DFT results

With transition-state theory on rev-vdW-DF2//r2SCAN+rVV10, we obtain for the reaction [C4H10O3P]* + Ru(dmbd)(CO)3 → [C4H10O3P]Ru(dmbd)(CO)2* + CO (Ru(dmbd)(CO)3 = tricarbonyl(2,3-dimethylbutadiene)ruthenium) at a full inhibitor layer of butylphosphonic acid (bound by BuPO3H2 + OH* → PC4H10O3* + H2O; 3.4 per nm²) on amorphous SiO2 surface bearing 4.1 OH groups per nm² (1.45 nm² supercell, gas pressure 10 Pa) (remark: not checked against measurements; an unconfirmed saddle; one patch of a glass that a learned potential made; the slab has a lower form; with estimated vibrations) a log10(r_net / s⁻¹) per site at 150 °C, competing reactions neglected of -13.4, a log10(r_net / s⁻¹) per site at 250 °C, competing reactions neglected of -11.1 and a log10(r_net / s⁻¹) per site at 350 °C, competing reactions neglected of -9.5.

Calculations on the reaction Ru(CH2CHCHCH2)(PhEt)* + O* → Ru(PhEt)* + CH2CHCHCH2O* on Ru(10-15) (PhEt: ethylbenzene) with RPBE//rev-vdW-DF2 (remark: this method puts whole depositions too far uphill) yield a reaction energy E_rxn, non-interacting separate adsorbates of -0.78 eV.

With r2SCAN on HSE06 geometries, we obtain for Zn on Si's site next to a vacancy of Si in diamond cubic Si (Fd-3m) (charge -2, spin 1, about C3v symmetry, nucleus: Zn with 3 Si at 2.38 Å, part of the defect, 3.58 Å from the atom with the most spin) (remark: the isotropic part lacks core polarization) an isotropic part of the zinc-67 hyperfine coupling of -6.89 MHz and a ⁶⁷Zn anisotropic hyperfine constant b (A∥ = a + 2b) of -0.62 MHz.

With r2SCAN+rVV10, we obtain for a free-standing (101) film of 4 cation layers cut from polar orthorhombic (Pca21) ZrO2 (polar axis c, bare) (remark: not checked against measurements; includes the effect of the field from its faces' net charge) a surface excess stress per side of the slab, parallel to the 5.06 Å cell axis (negative if compressive) of -2.99 N/m, a surface excess stress per side of the slab, at right angles to the 5.06 Å cell axis (negative if compressive) of 2.36 N/m and an absolute excess shear stress per surface along the 5.06 Å lattice vector of 0.02 N/m.

With r²SCAN, we obtain for the 16 O atoms (those within 4 Å of the defect) at an O vacancy holding two H (charge 0; as two H on metals; the missing O was bonded to 4 In; nearest metals In at 1.9 Å, In at 2.2 Å, In at 2.4 Å, In at 2.4 Å and Ga at 3.4 Å) in amorphous oxide with a metal composition of In:Ga:Zn = 3:1:2 (remark: not checked against measurements; a learned potential made the glass) an average initial-state O 1s BE shift vs. the same atoms in the defect-free cell of 0.02 eV.

Calculations on the (001) surface of RhSi (Pnma) (outer planes as cut: Rh/Rh/Si/Si at depths of 0.0/0.6/1.5/2.3 Å, axes: 5.6 × 3.1 × 6.4 Å) with r2SCAN+rVV10//rev-vdW-DF2 (remark: not checked against measurements) yield a surface energy σ (at mid-range chemical potentials) of 3.19 J/m^2.

With r²SCAN, we obtain for an O atom (bonded to 1 In, 1 Ga and 2 Zn; 3.37 Å from the defect) at interstitial H (charge -1; as H on metal; nearest metals Ga at 1.7 Å, In at 2.1 Å, In at 2.4 Å, Zn at 2.8 Å and In at 3.0 Å) in amorphous oxide with a metal composition of In:Ga:Zn = 1:2:1 (remark: such values missed their lab check; a learned potential made the glass; usually not the lowest form at this charge; includes a lasting rearrangement of the glass) a ¹⁷O quadrupolar coupling constant C_Q of -4.11 MHz and an EFG asymmetry parameter η of 0.46.

Calculations on the reaction SiMe2(nBu)(NMe2) → SiMe2(nBu)* + NMe2* (SiMe2(nBu)(NMe2) = butyl(dimethylamino)dimethylsilane) on amorphous Al2O3 surface bearing 7.2 OH groups per nm² (2.22 nm² supercell, gas pressure 10 Pa) with transition-state theory on rev-vdW-DF2//r2SCAN+rVV10 (remark: this method missed its lab check on sticking probabilities; one patch of a glass that a learned potential made; the slab has a lower form; with estimated vibrations) yield a log10(k/s⁻¹) from the adsorbed state at 250 °C of -2.4.